Calculated properties

formula, system, method, EA [eV]
orthorhombic calcium zirconate (010), "O-terminated, with Zr beneath, from the bulk band edges", DFT-r2SCAN, 1.74